With DD-PBE0 on HSE06 geometries, we obtain for substitutional manganese on the aluminum site (Mn_{Al}) in wurtzite AlN (charge 0, spin 2, about C3v symmetry, nucleus: N with 3 Al at 1.86 to 1.89 Å and 1 Mn at 1.99 Å, 1.99 Å from the atom with the most spin, mean of 3 alike) an a_iso(¹⁴N) of 1.75 MHz, a ¹⁴N anisotropic hyperfine constant b (A∥ = a + 2b) of -0.68 MHz, a CQ(¹⁴N) of 0.60 MHz and a N↑ − N↓ in the atom's Voronoi cell of 0.064 electrons.